DFT results

* Ca3Ni2O6 in I4/mmm: r2SCAN+U volume per atom 11.8 A^3/atom
* Ba-Au-Bi compound Ba2AuBi in P4/mmm, No. 123: r2SCAN+rVV10 formation energy -0.93 eV atom⁻¹
* yttrium ruthenium silicide (Y2RuSi) in P21/m, No. 11: DFT-r2SCAN perceptual lightness L* 77, a* 2, b* (CIELAB color) -2, C* 3
* RuPd3As2 in Ibam: DFT-r2SCAN formation energy -0.36 eV atom⁻¹
* strontium lead iodide (SrPb2I6) in C2/m, No. 12: r2SCAN+rVV10 calculated minimum direct band gap 3.09 eV, calculated SOC-corrected band gap 2.28 eV
* bismuth scandium selenide (BiScSe3) in R3m, No. 160: r2SCAN+rVV10 calculated hydrostatic deformation potential of the lowest direct gap (dE/d ln V) 2.96 eV, bulk modulus of elasticity 34.2 GPa
* Ca-Sc-Ga compound CaSc3Ga4 in P4/mmm, No. 123: DFT-r2SCAN formation energy -0.56 eV atom⁻¹
* Sr-Pt-Zn-Ga compound Sr2Pt3Zn4Ga in P-4m2, No. 115: DFT-r2SCAN volume per atom 19.6 A^3/atom